Computed values

Task: estimate the r2SCAN+rVV10 result for tetragonal Ba1 Bi2 O4 [I4/mmm].
Answer: net spin moment 0.00 μ_B/atom

Q: What does r2SCAN give for tetragonal Co1 Mn1 Zn2 [I4/mmm]?
A: The ρ is 7.97 g/cc, the E_coh is 2.86 eV per atom and the density of states at the Fermi level is 0.283 per eV per atom.

Task: estimate the PBEsol result for monoclinic Ge2 Np1 Pt2 [P21/c].
Answer: net spin moment 0.00 μ_B/atom

Q: What does r2SCAN+U give for monoclinic Cu1 F6 H2 Mn1 [P21/c]?
A: The ρ is 3.31 g/cc and the formation energy with respect to competing phases is 34 meV per atom.